Simulation summary

Ba-doped polar orthorhombic HfO2 (Pca2₁) with Ba on 6.25% of cation sites and charge-compensating vacancies on 3.12% of O sites, in-plane cell vectors of the polar phase's (001) plane scaled by -2% biaxial strain, own orientation of lowest energy, one special quasi-random Hf30Ba2O62 cell | PBEsol (remark: not checked against measurements) | computed energy gap (counting any defect levels): 3.85 eV
perovskite SrHfO3 with 1 Zn for Sr in 8 formula units, stress-free, space group Pm | DD-PBE0 on r²SCAN+rVV10 geometries (remark: not checked against measurements) | computed energy gap: 6.30 eV
rock salt Zn0.67Mg0.33O with Zr on 2.08% of the cation sites and compensating vacancies on 2.08% of the cation sites, stress-free, one quasi-random Zn30Mg16ZrO48 cell | HSE06 on r²SCAN+rVV10 geometries (remark: this method missed its lab check) | computed energy gap (counting any defect levels): 3.62 eV
In-Gd codoped zincblende AlN with 8.33% and 8.33% of the cations replaced, respectively, fully relaxed Al40In4Gd4N48 supercell, one special quasi-random structure | LDA (remark: the same calculation in HSE06 missed its lab check; 4f levels left out) | computed energy gap (counting any defect levels): 2.93 eV
monoclinic (P21/c) ZrO2 with Si on 6.25% of the cation sites and Ti on 6.25% of the cation sites, stress-free, one quasi-random Zr28Si2Ti2O64 cell | HSE06 on r²SCAN+rVV10 geometries (remark: not checked against measurements; the monoclinic phase is strongly distorted) | computed energy gap (counting any defect levels): 4.74 eV
monoclinic (P21/c) Hf0.5Zr0.5O2 with S on 1.56% of the anion sites, stress-free, one quasi-random Hf16Zr16O63S cell | PBEsol (remark: not checked against measurements) | computed energy gap (counting any defect levels): 3.04 eV
gallium-doped wurtzite Zn0.67Mg0.33O (8.33% of the cation sites) with 4.17% compensating cation vacancies, fully relaxed Zn26Mg16Ga4O48 supercell, one special quasi-random structure | PBEsol (remark: the same calculation in HSE06 missed its lab check) | computed energy gap (counting any defect levels): 0.98 eV
rutile TiO2 supercell (16 formula units) with 1 Zn and 2 Ta substituting for Ti atoms, lowest in energy of the arrangements tried, relaxed to σij = 0, Cm space group | HSE06 on r²SCAN+rVV10 geometries (remark: not checked against measurements; the rutile cell can't hold a distortion that may lower it) | computed energy gap: 3.43 eV
bilayer of GaSe-type GaInSe2 (Se-In-Ga-Se from the bottom) on GaSe-type GaInSe2 (Se-Ga-In-Se from the bottom) in AbbA BccB stacking, sites labeled bottom to top, uppercase for anions and lowercase for cations | rev-vdW-DF2 with spin-orbit coupling (remark: not checked against measurements) | computed energy gap: 0.93 eV
La-doped antipolar orthorhombic Pbca HfO2 with 6.25% La on the cation sites and 1.56% charge-compensating O vacancies on the O sites, in-plane cell vectors of the polar phase's (001) plane scaled by +1% biaxial strain, own orientation of lowest energy, one special quasi-random Hf30La2O63 cell | HSE06 on r²SCAN+rVV10 geometries (remark: not checked against measurements) | computed energy gap (counting any defect levels): 5.23 eV
Y/Nb co-substituted Pca2₁ HfO2 (Y on 6.25% of cation sites, Nb on 6.25% of cation sites), (001) epitaxial film, biaxial strain of +2%, alloy modelled by one Hf28Y2Nb2O64 SQS, spatially uniform switching by oxygen transit through the metal planes, via Pbcm | HSE06 on r²SCAN+rVV10 geometries | computed energy gap (at the transition state): 4.44 eV
polar orthorhombic (Pca21) Hf0.5Zr0.5O2 with C on 1.56% of the anion sites and compensating vacancies on 1.56% of the O sites, stress-free, one quasi-random Hf16Zr16CO62 cell | HSE06 (remark: not checked against measurements) | computed energy gap (counting any defect levels): 3.75 eV